Computed values

r2SCAN+D3(BJ) gives LiHfIrSn (F-43m, No. 216) (remark: without LO-TO splitting) a highest phonon wavenumber at q = 0 (without LO–TO splitting) of 388 1/cm.
PET-OMat-S+D3(BJ) (machine-learned potential) gives monoclinic SiAs (at p = 6 GPa) (remark: without LO-TO splitting) a highest phonon wavenumber at q = 0 (without LO–TO splitting) of 527 1/cm.
DFT (PBEsol) predicts that ordered CaS0.5Te0.5 (R-3m, No. 166) (remark: without LO-TO splitting) has a highest phonon wavenumber at q = 0 (without LO–TO splitting) of 247 1/cm.
DFT (r2SCAN) predicts that CoNiCd2 (P4/mmm) (remark: without LO-TO splitting) has a highest phonon wavenumber at q = 0 (without LO–TO splitting) of 210 1/cm.